According to r2SCAN+rVV10, Ru substituting for Mn (site 2 of 2) in MnP4 in Cc (1 in 8) has a calculated widest gap in the density of states around EF of 0.595 eV and a calculated highest occupied to lowest unoccupied eigenvalue gap of 0.595 eV. Experiment gives undoped MnP4 (monoclinic 8-layer (8L), C2/c) a band gap of 0.28 eV (single crystal, thermal gap, twice the resistivity activation energy, resistivity vs temperature). At the ωB97X level, a Rh_W center in tetragonal tungsten(VI) oxide in P4/ncc (dopant: Rh, 25%) (remark: doubtful: the moment doesn't fit the electron count, so bands are partly filled on this k-mesh) shows a calculated widest gap in the density of states around EF of 0.395 eV, a calculated highest occupied to lowest unoccupied eigenvalue gap of 0.000 eV, a total spin magnetic moment of the cell of 2.111 μB and a maximum site-projected spin moment of 0.860 μB. Experiment gives undoped WO3 (P21/c) a band gap of 2.8 eV (approximate).